DFT results

hexagonal AlBNP [No. 187] | PBEsol+D3 | average volume per atom 14.8 A^3/atom
trigonal HgCdPCl [No. 156] | GGA-PBE | average volume per atom 29.6 A^3/atom